Computed values

r²SCAN gives Al1 In3 N4 (space group Cm) an incompressibility of 154 GPa.